Calculated properties

[DFT (PBEsol)] BaYMnS4 [P21/m], neutral Mn-on-Y antisite, 28-atom cell: average DOS within approximately ±0.4 eV of the Fermi level = 0.318 states/eV per atom, DOS spin polarization near EF = 83.94 %, net magnetic moment of the simulation cell (spin only) = 20 μ_B, largest single-site spin moment (m_max) = 4.032 μ_B
[DFT (r2SCAN)] CsRbK2OI2 [I4mm], neutral Rb vacancy, 35-atom cell: net magnetic moment of the simulation cell (spin only) = 1 μ_B, largest single-site spin moment (m_max) = 0.585 μ_B
[MACE-MPA-0 (machine-learned potential)] FeGa4 [Im-3m], neutral Fe-on-Ga antisite, 25-atom cell, Fe-rich: formation energy = 0.87 eV
[optB86b-vdW] MnAl [Pm-3m], (110) surface, 18.5 Å film: magnetization M = 1.21 μ_B/atom
[B3PW91] SnGe2SSe5 [Cm, no. 8] (remark: doubtful: it includes the strain energy of another functional's geometry): energy relative to the composition-weighted average of Sn3SSe5 and Ge3SSe5 in their P31m forms = 12.85 meV atom⁻¹
[DFT (PBEsol)] Pd2Se3, sheet: ionization energy = 4.65 eV
[PET-MAD-S 1.6+D3(BJ) (machine-learned potential)] MgHgZn2Se4 [I-4, no. 82]: ΔEf = -0.85 eV atom⁻¹
[DFT (PBEsol)] Fr2SnI4, (100) film, about 9 Å thick (on the ordered crystal's own axes), with Cl for the outermost I: ionization energy = 4.50 eV
[PET-MAD-S 1.6+D3(BJ) (machine-learned potential)] MgCd3S2Te2 [Cm, no. 8], (010) facet, t_film = 6.5 Å: specific surface energy = 0.51 J/m²
[GAM] Fe4GaAl5 [P4/mmm], In substituting for Ga, 1 in 4 (remark: doubtful: it includes the strain energy of another functional's geometry): substitution energy E_sub = 2.10 eV
[r²SCAN+D3(BJ)-ATM] Cd2Zn2S3Se [Fmm2, no. 42], substitutional chlorine on the sulfur site (site 2 of 2), sublattice concentration 1/12: computed widest DOS gap near the Fermi level EF = 1.599 eV, computed gap between the highest occupied and lowest unoccupied levels = 0.000 eV
[DFT (PBEsol)] TiBi4 [C2/c], Hf substituting for Ti, 1 in 6: average DOS within approximately ±0.4 eV of the Fermi level = 0.767 states/eV per atom
[DFT (PBEsol)] MoAl, (100) surface slab, thickness ≈ 8 Å, Si substituted for the outermost Al: ⟨dNN⟩ = 2.579 Å, height difference Δz between the highest and lowest atoms = 6.009 Å, substituent–host nearest-neighbor distance in the film = 2.568 Å
[LAK] Ca2AlGeAs [P-1, no. 2]: computed widest DOS gap near the Fermi level EF = 0.208 eV, computed gap between the highest occupied and lowest unoccupied levels = 0.208 eV
[hybrid DFT (HSE06)] Pt4S3Se5, freestanding sheet (remark: doubtful): ionization energy = 6.09 eV
[DFT (PBEsol)] Ta5Mn4Fe [P4/mmm, no. 123], (110) facet, t_film = 4.3 Å: computed energy band gap = 0.00 eV
[DFT (r2SCAN)] IrPt2CuAl8 [C222], neutral Pt vacancy (next to 8 Al and 2 Cu), 36-atom cell, from the pure elements: formation energy = 2.87 eV
[DFT (PBEsol)] Ni5Ge, (100) surface slab, thickness ≈ 11 Å, Pd substituted for the outermost Ni: vacuum work function = 4.75 eV
[DFT (r2SCAN)] IrCo2Ni, (11-20) surface slab, approximately 8 Å thick: average DOS within approximately ±0.2 eV of the Fermi level = 0.880 states/eV per atom, DOS spin polarization near EF = -62.18 %, largest single-site spin moment (m_max) = 2.191 μ_B
[DFT (r2SCAN)] RhGeO4 [Cmmm, no. 65]: volume per atom = 10.0 Å³ per atom
[SCAN+rVV10] TiTaAl4 [Cmcm, no. 63], (010) facet, t_film = 18.2 Å: average DOS within approximately ±0.2 eV of the Fermi level = 0.442 states/eV per atom
[DFT (r2SCAN)] TaMoIr2 [P4/mmm], Pt substituting for Ir, 1 in 16: cell parameter a = 3.962 Å, c = 3.896 Å, mean dopant–neighbour distance over the 12 closest atoms = 2.799 Å, relative change in volume per atom = 0.150 %
[r²SCAN+D4] Ca4O3F2 [C2/m, no. 12]: effective mass of electrons = 0.56 mₑ
[rVV10] manganese(IV) chloride (MnCl4) [P2/c, no. 13], neutral chlorine-site vacancy (1-fold site), chlorine-rich, 30 atoms/cell: formation energy = 1.07 eV
[DFT (PBEsol)] NiAgCu4Al2 [R3m, no. 160], (11-20) facet, t_film = 8.3 Å: specific surface energy = 1.51 J/m²
[hybrid DFT (HSE06)] MgInBr3 [Pnma], (010) surface, 7.8 Å film: computed energy band gap = 4.06 eV
[hybrid DFT (HSE06)] Pd4CuAl3 [P4/mmm, no. 123], neutral aluminum-site vacancy (14-fold site), 32 atoms per supercell: average DOS within approximately ±0.4 eV of the Fermi level = 0.268 states/eV per atom
[SevenNet-l3i5 (machine-learned potential)] RhCo2Ni [I4/mmm, no. 139]: C44 = 127.6 GPa, Hill-averaged Poisson ratio = 0.329
[hybrid DFT (HSE06)] Cu8Si [I4/mmm, no. 139], (101) facet, t_film = 13.1 Å (remark: doubtful: it includes the strain energy of another functional's geometry): specific surface energy = 1.48 J/m²
[DFT (PBEsol)] CsCeS2 [R-3m, no. 166], substitutional arsenic on the sulfur site, sublattice concentration 1/14: cell parameter a = 4.195 Å, c = 23.87 Å, mean dopant–neighbour distance over the 3 closest atoms = 2.863 Å, relative change in volume per atom = 0.986 %
[DFT (PBEsol)] Y2CuSe [Cmcm, no. 63]: volume per atom = 22.2 Å³ per atom
[PET-OMat-S (machine-learned potential)] HfTi2N4 [Cmcm, no. 63], neutral titanium-site vacancy, 42-atom cell, chemical potentials of the pure elements: formation energy = 8.68 eV